Computed values

Crystal; System; Functional; Remark; ²⁹Si isotropic hf coupling (A_xx + A_yy + A_zz)/3 [MHz]; ²⁹Si anisotropic hyperfine parameter b (with A∥ = a + 2b) [MHz]
c-Si; defect pair of a C interstitial and a substitutional Ga dopant (Cᵢ–Ga_{Si}), charge 0, spin 1/2, about C2v symmetry, nucleus: Si with 4 Si at 2.33 to 2.36 Å, 3.23 Å from the atom with the most spin, mean of 4 alike; PBEsol on HSE06 geometries; the isotropic part lacks core polarization; -29.8; -4.10